WCs2Br6 (Fm-3m, #225) was studied in r2SCAN+U+rVV10, where its K_0 equals 16 GPa.

Within r2SCAN+rVV10, NiC8H12S4 (P-1, #2) is found to have a K_0 of 12 GPa.

KAu5 (P6/mmm) was studied in r2SCAN, where its K_0 equals 92 GPa.

Within r2SCAN+rVV10, CdSnAsP (R3m) is found to have a K_0 of 58 GPa.

TaLi2O3 (C2/m, #12) was studied in r2SCAN, where its K_0 equals 119 GPa.

Ti2Pt2Zn (P4/mbm) was studied in r2SCAN, where its K_0 equals 172 GPa.

Mg2Ag3Al2 (C2/m) was studied in r2SCAN, where its K_0 equals 78 GPa.

InZnTi6 (Pm-3, #200) was studied in r2SCAN, where its K_0 equals 108 GPa.

Ir5Ni (Cm, #8) was studied in r2SCAN, where its K_0 equals 336 GPa.

Within r2SCAN, Y3CoSn3 (C2/m) is found to have a K_0 of 74 GPa.

beta-GaO2H was studied in r2SCAN, where its K_0 equals 153 GPa.

Ni2HfSi (P63/mmc) was studied in r2SCAN, where its K_0 equals 197 GPa.

CuRuCoTa (Pmmm, #47) was studied in r2SCAN, where its K_0 equals 227 GPa.

Within r2SCAN, Rh2YSi (P6_3/mmc, #194) is found to have a K_0 of 168 GPa.

Within r2SCAN, AgCu4Nd (F-43m, #216) is found to have a K_0 of 112 GPa.

Within r2SCAN, PtPdB (P2/m, #10) is found to have a K_0 of 209 GPa.

Within r2SCAN, Nb4AlC2S (P-6m2) is found to have a K_0 of 189 GPa.

Within r2SCAN+rVV10, C8H20N6NiS2 (P-1, #2) is found to have a K_0 of 16 GPa.

AlGa2ZnY (I-4m2, #119) was studied in r2SCAN, where its K_0 equals 86 GPa.

PuSe2O6 (P2_1/c, #14) was studied in r2SCAN, where its K_0 equals 46 GPa.

Within r2SCAN+rVV10, Al2BiSe4 (P4/nnc, #126) is found to have a K_0 of 26 GPa.

RhMoTaTi (F-43m, #216) was studied in r2SCAN, where its K_0 equals 228 GPa.

Within r2SCAN, Sc3Fe4P4 (Immm) is found to have a K_0 of 109 GPa.

CuIr2Rh (C2/m, #12) was studied in r2SCAN, where its K_0 equals 294 GPa.